Calculated properties

- Ta3Nb in P4/mmm, neutral Ta vacancy (next to 4 Nb and 4 Ta), 32-atom cell, Ta-rich: DFT (r2SCAN) formation energy E_f 2.7 eV